Computed values

SevenNet-0 (machine-learned potential) gives Ni3Co3Ru2 in No. 99 a minimum optical phonon frequency ω_min at the Γ point (imaginary modes negative) of 109.4 cm⁻¹.
When ZrO2 (phase not stated) is measured, the band gap is 5.8 eV. PBE predicts that ZrO2 in Pbcn has a calculated band gap Eg of 3.65 eV.
SevenNet-l3i5 (machine-learned potential) predicts that Ag3W4 in No. 42 has a minimum optical phonon frequency ω_min at the Γ point (imaginary modes negative) of -48.60 cm⁻¹.
BLYP predicts that a sheet of MoHfS4 (fixed WMoS4 cell) has a D(E) averaged from about 0.2 eV below to about 0.2 eV above EF of 0.499 states/eV per atom.